First-principles data

Task: estimate the PET-OMat-S (machine-learned potential) result for Ni3PSn2Cl (No. 160).
Answer: single-crystal elastic constant C44 29.87 GPa

Task: estimate the EAM (force field) result for AlAg (P4/mmm).
Answer: single-crystal elastic constant C44 38.94 GPa, ν (Hill average) 0.357, polycrystalline longitudinal elastic wave velocity vl 4.443 km s⁻¹, shear sound speed (polycrystalline) 2.093 km s⁻¹ and ΘD (elastic) 274.0 K